Crystal; Space group; Case; Functional; Remark; ΔHf [eV atom⁻¹]
MoN2Nb; #25; -; PET-OMAD-S (machine-learned potential); -; -0.96
In4P3Sb; P-43m; -; LAK; -; -0.38
Bi2MgO6; #31; -; r²SCAN; -; -1.25
delafossite copper indium oxide; -; -; r²SCAN; -; -1.33
MoSi2Ti; #31; -; r²SCAN+rVV10; doubtful: it includes the strain energy of another functional's geometry; -0.54
CdGeO6SiZn; #146; -; PBE+D3(BJ); doubtful: it includes the strain energy of another functional's geometry; -1.83
Ba2O6TiZr; #225; -; GGA-PBE; -; -3.19
Al3GaTe2SeS; -; sheet; revPBE+D3; doubtful: it includes the strain energy of another functional's geometry; -0.46
AgKTe; #129; -; GGA-PBEsol; -; -0.59
Al2AsGa2P3; #6; -; GGA-PBEsol; -; -0.46
Sb2SeTe2; #160; -; LDA; doubtful: it includes the strain energy of another functional's geometry; -0.15
Cd2S3SeTe2Zn4; #8; -; r²SCAN+SOC; doubtful: it includes the strain energy of another functional's geometry; -0.71